Calculations on the aqueous reaction Si(NH₂)₃-NH₂ + OH⁻ (Si–N scission, SiN_x cluster model) (without additional explicit water molecules, etchant 1 mol L⁻¹, associative route) with ωB97M-V/SMD//B3LYP-D4 (remark: this method missed its lab check; with so few waters the barrier may be far off; ωB97M-V's Si-N barriers are far below those from measured etch rates) yield a Gibbs free energy barrier at 25 °C (largest rise from the reactants or any preceding minimum) of 78.5 kJ mol⁻¹, a log₁₀(k_TST/s⁻¹) per bond (25 °C, [etchant] = 1 M) of -1.0 and an Eyring log(k_2/M⁻¹ s⁻¹) per bond at 25 °C and infinite dilution of -1.0. With HSE06 ΔSCF on r²SCAN+rVV10 geometries, we obtain for an O atom (in CH3O; bonded to C, and to Hf of the surface) of reacted MeOH (split into CH3O (on Hf) and H (on O)) on bare amorphous HfO2 (coverage 0.84 per nm²) (remark: not checked against measurements; one small patch, and a learned potential made the glass; other products may be lower) an O 1s core-level shift relative to O bonded to H and C in gas-phase methanol of -3.14 eV.